We ran r2SCAN meta-GGA on Al6MgTb (space group No. 225) and found that its cell volume per atom is 18.3 Å³ per atom.